First-principles data

Q: What does WC give for Cl on the O site (ClO) in cubic BaFeO3 (Pm-3m, cubic) (1-in-24 replacement)?
A: The density of states within about 0.4 eV of the Fermi level is 0.236 states/eV per atom and the spin polarisation near the Fermi level is -25.11 %.

Q: What does HSE12s give for a neutral Pt-on-Bi antisite in Pt5SiBi (P4/mmm) (28-atom cell) (remark: doubtful: the average over energy may be far from the value at the Fermi level itself, and can even change the other way)?
A: The density of states within about 0.4 eV of the Fermi level is 0.345 states/eV per atom.

Q: What does r²SCAN give for Pb on the Al site (PbAl) (site 1 of 2) in Ni9Al3C (P4/mmm, tetragonal) (with 16.7% lead) (remark: doubtful: the average over energy may be far from the value at the Fermi level itself, and can even change the other way)?
A: The density of states within about 0.4 eV of the Fermi level is 0.579 states/eV per atom.

Task: estimate the HSEsol result for the (11-20) facet of Hf4GeC2P (P-6m2, hexagonal) (slab thickness = 8.3 Å).
Answer: work function 3.6 eV

Task: estimate the r²SCAN result for Pt3Pd5 (R-3m, rhombohedral).
Answer: lattice constant a 5.531 Å and lattice constant c 13.61 Å

Task: estimate the PET-OMat-S (machine-learned potential) result for the (1 1 0) facet of VS (Pnma, orthorhombic) (slab thickness = 6.9 Å).
Answer: surface energy 1.1 J/m²

Task: estimate the HSE06 result for Bi substituting for Sn in MgCu2SnTe4 (I-42m) (1 in 4).
Answer: substitution energy 1.0 eV

Task: estimate the r²SCAN result for neutral N in an interstitial position (N_i) in BaAgZn2 (R-3m, rhombohedral) (32 atoms/cell).
Answer: density of states within about 0.4 eV of the Fermi level 0.525 states/eV per atom

Task: estimate the HSE06 result for a neutral In monovacancy (VIn) (site 6 of 6) in In3PAs2 (P3m1, trigonal) (48 atoms/cell) (remark: doubtful).
Answer: net spin moment of the cell 0.999 μB

Q: What does r²SCAN give for Pt3AuZn4 (P4/mmm)?
A: The density of states within about 0.2 eV of the Fermi level is 0.227 states/eV per atom.

Task: estimate the HSEsol result for KRb2MoSe4 (I-42m, tetragonal).
Answer: net magnetic moment 0.1 μB per atom

Task: estimate the r²SCAN result for the (11-20) facet of MgHgZn2S4 (R3m, rhombohedral) (slab thickness = 3.9 Å).
Answer: calculated band gap 2.9 eV

Q: What does SCAN+rVV10 give for Hg substituting for Al in Ga3AlN2P2 (Amm2) (1 in 4) (remark: doubtful: it includes the strain energy of another functional's geometry)?
A: The substitution energy is 3.3 eV.

Task: estimate the PBEsol result for CaScMg4Cu4 (P-1, triclinic).
Answer: density of states within about 0.4 eV of the Fermi level 0.558 states/eV per atom and highest zone-centre vibration of the computed cell 276.6 cm⁻¹

Task: estimate the HSE06 result for the (11-20) facet of MnFe2Ni (R-3m, rhombohedral) (slab thickness = 3.6 Å) (remark: doubtful: it includes the strain energy of another functional's geometry).
Answer: surface energy 1.1 J/m²

Task: estimate the RS-DDH result for neutral Cu in an interstitial position (Cu_i) in HgNO3I (Pnma, orthorhombic) (48 atoms/cell) (remark: doubtful).
Answer: calculated widest gap near the Fermi level 1.950 eV